Simulation summary

PBEsol gives SnPdSc2 in No. 225 an atomic volume of 19.6 A^3/atom.
r2SCAN gives the (061) surface of Fe2GaB2 in Cmmm a surface formation energy of 1.77 J m-2.